Q: What does HSE06 give for Sc3CuZn3Si2 (10-10) (space group P-62m) (22.1 Å film)?
A: The D(E) averaged from about 0.2 eV below to about 0.2 eV above EF is 0.277 states/eV per atom.